With hybrid DFT (HSE06), we obtain for the (001) surface of AlPO4 in P21 (4.5 Å film) a VBM depth below vacuum of 9.63 eV.

Calculations on a Bi_{Te} center (site 3 of 3) in ordered RbTe0.5S0.5 in P3, No. 143 (1 in every 9 substituted) with DFT (LDA) (remark: doubtful: it includes the strain energy of another functional's geometry) yield a substitution energy E_sub of 1.62 eV.

Calculations on Hf1 S3 Sn1 Te1 in Pm, No. 6 with r2SCAN+D3(BJ) yield a formation enthalpy of -1.01 eV per atom.

Calculations on a V_{F}^0 center (next to 4 Cs and 2 K) in ordered Cs0.5K0.5F in P4/mmm, No. 123 (32-atom supercell, referenced to the pure elements) with SevenNet-0+D3(BJ) (machine-learned potential) yield an energy of formation of 3.73 eV.